film of AgMg (110) on YB₆ (111) (calcium hexaboride structure)
functional: r2SCAN+rVV10
work of separation: 1.54 J m-2
work of adhesion (capped at twice the metal surface energy): 1.54 J m-2
Young's contact angle: 66 °
interfacial distance: 1.76 Å

Pm-3m TiRe(100) on P63/mmc Mg(10-10)
functional: r2SCAN+rVV10
work of separation: 3.56 J m-2
shortest nearest-neighbor distance across the interface: 2.77 Å
work function difference (TiRe minus Mg): 0.82 eV

BaMg₂P₂ (0001) with a Fe₄N (110) overlayer
functional: r2SCAN+rVV10
remark: this method failed a lab check: work of separation
work of separation: 2.27 J m-2

film of Ni (001) on MgSiN₂ (100) (β-NaFeO2 structure)
functional: r2SCAN+rVV10
remark: this method failed its lab check
work of separation: 2.65 J m-2
work of adhesion (capped at twice the metal surface energy): 2.65 J m-2
Young's contact angle: 95 °

ZnCO₃ (10-14) with a TbZn (100) overlayer
functional: r2SCAN+rVV10
remark: this method failed a lab check: work of separation
work of separation: 1.77 J m-2

film of CuZn (110) on YF₃ (001) (β-YF3 structure)
functional: r2SCAN+rVV10
remark: this method failed a lab check: a work of adhesion's change between two substrates
work of separation: 0.52 J m-2
work of adhesion (capped at twice the metal surface energy): 0.52 J m-2
Young's contact angle: 133 °

AlF₃ (10-11) with a Ti₃Al (0001) overlayer
functional: r2SCAN+rVV10
remark: this method failed a lab check: work of separation
work of separation: 1.64 J m-2

R-3m Sr3V2O8(0001) on P-4m2 AlInP2(100) [zincblende (110)]
functional: r2SCAN+rVV10
work of separation: 0.68 J m-2
shortest nearest-neighbor distance across the interface: 1.79 Å
interface dipole: -2.93 eV

Ge₂Sb₂Te₅ (0001) with a TlInTe₂ (100) overlayer
functional: r2SCAN+rVV10
work of separation: 0.24 J m-2
shortest nearest-neighbor distance across the interface: 3.69 Å
interface dipole: 0.00 eV

NbFeSb (110) with a LaYO₃ (100) overlayer
functional: r2SCAN+rVV10
work of separation: 2.13 J m-2
shortest nearest-neighbor distance across the interface: 1.99 Å
interface dipole: -1.43 eV

film of Ir (111) on InTaO₄ (010) (wolframite structure)
functional: r2SCAN+rVV10
remark: this method failed a lab check: a work of adhesion's change between two substrates
work of separation: 1.50 J m-2
work of adhesion (capped at twice the metal surface energy): 1.50 J m-2
Young's contact angle: 119 °

HoHg (100) with a Ba₂Nb₅O₉ (001) overlayer
functional: r2SCAN+rVV10
work of separation: 2.70 J m-2
shortest nearest-neighbor distance across the interface: 2.32 Å
work function difference (Ba₂Nb₅O₉ minus HoHg): -0.58 eV